Simulation summary

According to HSE06 hybrid DFT, Li4IrCu (No. 97) has a formation energy per atom of 0.0 eV/atom.
According to vdW-DF-cx, Mg6AuGa (No. 139) (remark: doubtful: it includes the strain energy of another functional's geometry) has a formation energy per atom of -0.2 eV/atom.
According to r2SCAN+SOC, Ca2AgCd (No. 225) has a formation energy per atom of -0.3 eV/atom.
At the r2SCAN meta-GGA level, MgSiSb2 (Pna21) shows a formation energy per atom of -0.1 eV/atom.
According to MS0, Rb2PdF5 (No. 123) (remark: doubtful: it includes the strain energy of another functional's geometry) has a formation energy per atom of -2.2 eV/atom.
At the HSE06 hybrid DFT level, Cs2AuBr (No. 123) shows a formation energy per atom of -1.1 eV/atom.
According to r2SCAN meta-GGA, FrCsAgGaF6 (No. 216) has a formation energy per atom of -2.7 eV/atom.
At the AM05 level, La2Al3C (No. 44) (remark: doubtful: it includes the strain energy of another functional's geometry) shows a formation energy per atom of -0.1 eV/atom.
According to DFT-LDA, YPdAs (No. 62) (remark: doubtful: it includes the strain energy of another functional's geometry) has a formation energy per atom of -1.2 eV/atom.
At the PET-OMAD-S (machine-learned potential) level, Pb5SnS4Se2 (No. 164) shows a formation energy per atom of -0.5 eV/atom.
At the GGA-PBEsol level, Al3As2P (No. 156) shows a formation energy per atom of -0.5 eV/atom.
According to PET-MAD-S 1.6 (machine-learned potential), SnGe6S3Te4 (Cm) (remark: doubtful: it relaxed to a cell whose proportions differ from the given one's by over 8%) has a formation energy per atom of -0.1 eV/atom.
According to r2SCAN meta-GGA, KGaPo2 (No. 140) has a formation energy per atom of -0.7 eV/atom.
At the r2SCAN+SOC level, Hf2ZrVN4 (P3m1) shows a formation energy per atom of -1.6 eV/atom.
At the RPA@PBEsol level, 2H-VSe2 (P63/mmc) (remark: doubtful: it includes the strain energy of another functional's geometry) shows a formation energy per atom of -0.8 eV/atom.
According to r2SCAN+D3(BJ), GaAlSe2 (P-6m2) has a formation energy per atom of -0.7 eV/atom.
According to r2SCAN+D3(BJ)-ATM, In3Ga2AlAs6 (Pmm2) has a formation energy per atom of -0.4 eV/atom.
At the AM05 level, TiV3Ru4 (No. 123) (remark: doubtful: it includes the strain energy of another functional's geometry) shows a formation energy per atom of -0.3 eV/atom.
According to SevenNet-l3i5 (machine-learned potential), ZrRuAuZn (No. 47) has a formation energy per atom of -0.4 eV/atom.
According to PET-MAD-S 1.6 (machine-learned potential), ordered In0.6Al0.4As0.8Sb0.2 (No. 160) has a formation energy per atom of -0.4 eV/atom.
According to HSE06 hybrid DFT, YNiAuZn (No. 160) has a formation energy per atom of -0.5 eV/atom.
According to LAK, ScLaAl2Si2 (No. 164) has a formation energy per atom of -0.5 eV/atom.
At the GGA-PBEsol level, Au2In7Sn (No. 1) shows a formation energy per atom of -0.1 eV/atom.
According to r2SCAN meta-GGA, YIn4GaN6 (No. 12) has a formation energy per atom of -0.3 eV/atom.